DFT (r2SCAN) gives a regular As-As bond with added NH near the interface of Al2O3 on As-terminated In0.5Ga0.5As(001) (1.2 Å inside the In0.5Ga0.5As from interface 1, where its top As-terminated (001) surface meets Al2O3) (remark: one site in one model; one charge is only metastable; a lower structure may be missing; includes a wider rearrangement of the stack; the same calculation in HSE06 missed its lab check) a +1/0 CTL relative to the In0.5Ga0.5As VBM of -0.07 eV.
TASK gives In replacing P near the interface between pseudomorphic In0.5Ga0.5As and the InP(001) substrate (8.1 Å inside the InP layer from interface no. 1, 4-fold In coordination) (remark: one site in one model; one charge is only metastable; not converged with the cell's size; the same calculation in HSE06 missed its lab check) a +2/+1 CTL relative to the In0.5Ga0.5As VBM of -0.45 eV.